Compound & Symmetry & System & Theory & Remark & Result \\
\hline
F_O in amorphous In-Ga-Zn-O (In:Ga:Zn = 2:1:1) & - & charge +1, as a fluoride ion, with F bonded to Ga at 2.05 Å, In at 2.07 Å & DFT-r2SCAN & a learned potential made the glass & highest local vibrational mode frequency of the defect (harmonic, frozen host) 416 cm^-1; q$_{Bader}$ of that F -0.77 e \\
monoclinic ZrO2 & P21/c & Y on Zr's site, net spin 1 μB at charge 0 and 0 μB at charge -1 & HISS & the same atoms are lower as another defect & configuration-coordinate difference ΔQ between the q = 0 and q = -1 equilibrium geometries 2.85 amu^½ Å; largest atomic displacement between the 0 and -1 charge states 0.19 angstrom \\
gas-phase dissociation Y(NMe2)2(OH)⁻ → Y(NMe2)2⁻ + OH & - & - & ωB97M-V//ωB97X-D3(BJ) & not checked against measurements & 0 K dissociation energy 4.97 eV \\
the aqueous cleavage of the Si-C bond of Si(OH)3-CH3 (a cluster model of a low-k organosilicate) by acid hydrolysis with H3O⁺ & - & 1 further explicit water, etchant at 1 mol/L, dissociative path & PBE0-D3(BJ)/SMD//B3LYP-D4 & this method missed its lab check; with so few waters the barrier may be far off & overall free-energy barrier ΔG‡ (25 °C, largest climb from the reactants or any earlier minimum) 154.0 kJ mol⁻¹; log10(k$_{Eyring}$/s⁻¹) per bond at 25 °C with 1 mol/L etchant -14.2 \\
elemental ruthenium & Fm$\bar{3}$m, #225 & in biaxial tension in (110), equal strains in the plane, free along its normal & DFT-r2SCAN & - & stiffness of the softest long-wavelength acoustic mode at 2% biaxial strain 107.3 GPa \\
dissociation of adsorbed CHCHCHCHCHCHO into adsorbed CHCHCCHCHCHO and H on Rh(100) & - & - & RPBE//rev-vdW-DF2 & - & activation energy (E$_a$) relative to the adsorbed reactant state 0.72 eV \\
amorphous Ga-Zn mixed oxide with a molar Ga-to-Zn ratio of 5:1 & - & O atom (neighbours Ga at 1.83 Å (which has 4 O), Ga at 1.88 Å (5 O), Zn at 2.04 Å (5 O), Ga at 2.13 Å (5 O)), defect-free, quenched sample 6, 1 eV broadening, energy scale calibrated to ZnO's measured peak & LAK with a full core hole on r2SCAN geometries & such values missed their lab check; a learned potential made the glass & O K-edge onset energy (σ = 0.25 Mb) 533.15 eV; O K-edge absorption centroid position in the 528–548 eV window 539.15 eV; photon energy of the 1st of 2 absorption maxima at the oxygen K edge 535.0 eV; absorption peak position E$_{peak}$ at the O K edge (peak 2 of 2) 540.0 eV \\
amorphous In-Ga mixed oxide with a molar In-to-Ga ratio of 1:5 & - & Ga atom (bonded to 5 O; 3.71 Å from the defect) at an O vacancy (charge +2; the missing O was bonded to 1 In and 2 Ga; nearest metals Ga at 2.5 Å, In at 2.7 Å, In at 3.4 Å, Ga at 3.6 Å and Ga at 3.7 Å) & DFT-r2SCAN & such values missed their lab check; a learned potential made the glass; includes a lasting rearrangement of the glass; the sign means little, as η is near 1 & ⁷¹Ga NMR quadrupolar coupling parameter C_Q 15.2 MHz; electric field gradient asymmetry parameter 0.96 \\
S diffusion along the coherent interface of Cu(111) with two sheets of h-BN & - & matched at 1:1 surface cells, rotated by 0°, BN strained by 0.7% and 0.7% & rev-vdW-DF2 & the same calculation in r2SCAN missed its lab check; an idealized interface & ΔE for moving the solute from its most stable bulk Cu site to the segregation site (negative = downhill) -1.27 eV \\
amorphous In-Zn mixed oxide with a molar In-to-Zn ratio of 2:1 & - & O atom (bonded to 2 In and 2 Zn; 3.02 Å from the defect) at an O vacancy holding one H (charge +1; as H on metal; the missing O was bonded to 3 In; nearest metals In at 1.7 Å, In at 2.0 Å, In at 3.3 Å, Zn at 3.5 Å and In at 3.6 Å) & DFT-r2SCAN & not checked against measurements; a learned potential made the glass; includes a lasting rearrangement of the glass; without the cell's charged background, about 0.2 eV higher per unit of positive charge; with the core hole its sign may differ & initial-state O 1s core-level binding energy shift relative to the O average in the defect-free film -0.14 eV; ΔE$_B$(O 1s, initial state) with respect to the same site in the defect-free cell -0.31 eV \\
alpha-aluminum(III) oxide & R$\bar{3}$c, #167 & chlorine–chlorine complex (ClO–ClO), charge +1, spin 1/2, about C1 symmetry & DFT-HSE06 & this charge is never the stable one & spin population summed over all Al atoms 0.56 electrons; spin population summed over all Cl atoms 0.00 electrons; spin population summed over all O atoms 0.44 electrons \\
near-interface Ge dangling bond (three O neighbours) with an extra Cl, GeO$_2$ on Ge(001) & - & 3.6 Å into the amorphous GeO2 from interface 2 & DFT-HSE06 & one site in one model; a nearby site is lower; a lower state of another sort isn't counted; the site was built around H, so may be tight; a lower structure may be missing; not checked against measurements & ΔE$_{rxn}$ for passivation (ref. molecular Cl$_2$, E$_F$ at Ge midgap, neg. = exothermic) -2.06 eV; energy of passivation by HCl with elimination of 1/2 H$_2$ (E$_F$ midway between the Ge VBM and CBM, negative if exothermic) -1.08 eV \\
SiO$_2$/Si(111) interface with a nearby oxygen vacancy & - & 0.6 Å into the amorphous SiO2 from interface 1, at a site bonded to 2 Si & DFT-HSE06 & one site in one model; this method missed its lab check & U_eff = E(q+1) + E(q−1) − 2E(q) at q = +1 -0.63 eV \\
Ge(110):H (1 H per top Ge) & - & etch step (*Ge)(*GeH)GeF2 + HF(g) + HF(g) → (*Ge)GeF3 + *GeH2 + HF(g) (HF breaking the Ge-Ge chain bond, with a second HF as the proton's relay; once the site has reacted with 1 HF), 1.36 nm² cell & HSE06-D3(BJ)//r2SCAN+rVV10 & its k-points omit Γ, so the gap may be too wide & vacuum-referenced energy of the slab's lowest unoccupied state after reaction and desorption of any volatile product -3.51 eV \\
SiH$_3$N(CH$_3$)$_2$* → N(CH$_3$)$_2$* + SiH$_3$* on Ta-precovered, Si-terminated TaSi$_2$(10$\bar{1}$2) (17.7 Ta/nm²) & - & 1.53 nm² cell & harmonic transition-state theory on rev-vdW-DF2 & this method missed its lab check on clean surfaces' barriers; the layer has a lower arrangement that the search missed; may be too fast, as any rise to the separated fragments isn't counted; further bonds break past the saddle & log₁₀ of the surface reaction probability per collision from the gas phase at 300 °C 0.0 \\
CH$_3$CH$_2$CH$_3$* → CH$_3$CHCH$_3$* + H* on Si/Ti-terminated Ti$_5$Si$_3$(0001) & - & - & RPBE//rev-vdW-DF2 & the program warned about an electronic state; the reactant is unbound in this method, so this means little & activation energy (E$_a$) relative to the adsorbed reactant state 0.78 eV \\